Simulation summary

Formula, Case, Functional, Remark, E_ads (negative for stable adsorption) [eV]
Si(OEt)4 adsorbed on α-cristobalite SiO2(101) with 4.9 Si-CH3 per nm², associative (non-dissociative) adsorption at 0.61 nm⁻², r2SCAN+rVV10, not checked against measurements, -0.60